Computed values

compound & case & theory & remark & reaction energy for dissociation at 0 K [eV] \\
\hline
gas-phase dissociation Hf(SiH3)(OMe)3⁻ → Hf(SiH3)(OMe)2⁻ + OCH3 & - & ωB97M-V//ωB97X-D3(BJ) & not checked against measurements; the ion is at best metastable; a dipole-bound anion wouldn't show in this basis & 4.65 \\
gas-phase fragmentation of the CoI$_3$⁻ anion to I⁻ and neutral CoI$_2$ & - & ωB97M-V//ωB97X-D3(BJ) & not checked against measurements; unsure, as CCSD(T) disagrees & 2.25 \\
the gas-phase dissociation HfCl4(NCMe)⁻ → HfCl3(NCMe) + Cl⁻ & NCMe: acetonitrile & ωB97M-V//ωB97X-D3(BJ) & not checked against measurements & 2.38 \\
gas-phase dissociation Rh(MeCp)(CO)⁻ → Rh(MeCp)⁻ + CO & - & ωB97M-V//ωB97X-D3(BJ) & not checked against measurements & 2.65 \\